First-principles data

Within r²SCAN, theta-Al2O3 is found to have a calculated E_gap of 5.53 eV. Measurements on Al2O3 (C2/m) find a band gap of 7.4 eV (θ). A sulfur substitutional on fluorine in rock salt NaF (1-in-16 replacement) was studied in GGA-PBEsol, where its unit-cell parameter a equals 4.726 angstrom, its mean distance between the dopant and its 6 nearest neighbours equals 2.568 angstrom and its change in average atomic volume equals 6.534 %. TaWMoAs2P (No. 8) was studied in SevenNet-l3i5 (machine-learned potential), where its ω_max(Γ) of the simulation cell equals 328.1 1/cm and its mixing energy relative to TaWMoP3 and TaWMoAs3 in the Amm2 structure equals 31.33 meV/atom. beta-Ga2O3(100) surface (6.1 Å thick film) was studied in PW91 (remark: doubtful: it includes the strain energy of another functional's geometry), where its surface energy σ equals 0.44 J m⁻². Within r²SCAN, a neutral selenium interstitial in PdSe2 (No. 61) (24-atom supercell) is found to have a D(E) averaged from about 0.4 eV below to about 0.4 eV above E_F of 0.501 states/eV per atom. A neutral tantalum vacancy in ordered Ta0.5Nb0.5C (No. 123) (32-atom supercell, referenced to the pure elements) was studied in PET-MAD-S 1.6 (machine-learned potential), where its defect formation enthalpy ΔH_f equals 4.00 eV. A nanosheet of ordered Sn0.5Ge0.5Sb2Te4 (No. 12) (2 monolayers) was studied in HSE06@PBE, where its calculated minimum vertical band gap equals 0.586 eV. Within PBE+D3, the (11-20) surface of CdZnS2 (P3m1) (3.9 Å film) is found to have a calculated E_gap of 2.72 eV. Within PET-MAD-S 1.6 (machine-learned potential), Al6NP2As3 (Cm) is found to have a S-wave velocity of the polycrystalline material of 3.840 km/s and a Θ_D (elastic) of 470.8 K. Within r²SCAN, ordered PbHf0.5Ti0.5O3 (No. 25) is found to have a volume per atom of 13.6 Å^3/atom. Within GGA-PBEsol, Ti2NbN3 (No. 139) is found to have a D(E) averaged from about 0.2 eV below to about 0.2 eV above E_F of 0.419 states/eV per atom. ordered Ga0.5Al0.5Sb (No. 8) (with -1% equibiaxial strain applied parallel to (11-20)) was studied in DFT-LDA, where its calculated energy gap between occupied and unoccupied states equals 0.130 eV. Within optB86b-vdW, a neutral tin-on-germanium antisite in GeSi3C3Sn (No. 156) (32-atom supercell, referenced to the pure elements) (remark: doubtful: it includes the strain energy of another functional's geometry) is found to have a defect formation enthalpy ΔH_f of 0.84 eV. Within PET-OMAD-S (machine-learned potential), AuTlGa (No. 74) is found to have a Θ_D (elastic) of 120.7 K. Within GGA-PBEsol, a neutral oxygen vacancy (next to 2 Ge and 1 Sn) in ordered Sn0.25Ge0.5Si0.25O2 (No. 3) (24-atom supercell, referenced to the pure elements) is found to have a defect formation enthalpy ΔH_f of 4.37 eV. VNbO4(110) surface (No. 109) (7.0 Å thick film) was studied in GGA-PBEsol, where its surface energy σ equals 1.02 J m⁻². TaN(10-10) surface (No. 194) (5.0 Å thick film) was studied in GGA-PBEsol, where its calculated E_gap equals 0.00 eV. When bulk TaN (ε, hexagonal, P-62m) is measured, the band gap is 0 eV (a metal, no gap). Cd6Mg5HgS6Te6 (No. 157) was studied in PBEsol+D3(BJ) (remark: doubtful: it includes the strain energy of another functional's geometry), where its mixing energy relative to CdHgSTe and CdMgSTe in the P3m1 structure equals 18.23 meV/atom. Within GGA-PBE, the (010) surface of TiTaAl4 (Amm2) (7.8 Å film) (remark: doubtful: it includes the strain energy of another functional's geometry) is found to have a surface energy σ of 1.75 J m⁻². Within DFT-LDA, a slab model of the (0001) surface of Pb (approximately 15 Å thick, with Sn on the outermost Pb sites) is found to have a workfunction of 4.25 eV. Within GGA-PBE, Fe2Co3(001) surface (No. 139) (14.2 Å thick film) is found to have a mean NN distance of 2.411 angstrom, a film thickness measured between the outermost atomic centers of 12.56 angstrom and a minimum interatomic distance of 2.369 angstrom. A slab model of the (110) surface of HfRu (approximately 11 Å thick, with Ga on the outermost Hf sites) was studied in GGA-PBEsol, where its D(E) averaged from about 0.2 eV below to about 0.2 eV above E_F equals 0.358 states/eV per atom. The (10-10) surface of wurtzite CdTe (P63mc) (11.9 Å film) was studied in GGA-PBE, where its EA equals 3.90 eV. Experimentally, CdTe (zinc blende, F-43m) has an electron affinity of 4.3 eV. TiGe2O6 (No. 5) was studied in r²SCAN, where its mean Ti–neighbor distance (4 nearest neighbors) equals 1.814 angstrom and its mean Ge–neighbor distance (4 nearest neighbors) equals 1.749 angstrom.